1. Mo2SSe2Te in Cm: DFT-LDA (remark: doubtful: it includes the strain energy of another functional's geometry) heat of formation -0.69 eV per atom
2. SrScHfPt$_2$, (100) thin film, thickness ≈ 9 Å: BEEF-vdW electronic density of states near the Fermi level (within about 0.2 eV) 1.122 states/eV per atom
3. CsSiP$_2$O$_7$F in No. 4, Sb-on-P substitution (SbP) (site 2 of 2), 1 out of 8: r²SCAN (remark: doubtful: the cell isn't fully relaxed) ΔE$_{sub}$ 5.15 eV
4. MoAlSb in I4mm, (100) surface, 5.2 Å film: GGA-PBEsol electronic density of states near the Fermi level (within about 0.2 eV) 0.893 states/eV per atom